With LDA, we obtain for ScInSiGeO7 in P1 (remark: doubtful: the cell and its end members may not have kept one structure) an energy of mixing from ScInSi2O7 and ScInGe2O7 in the C2 structure of 3.642 meV/atom.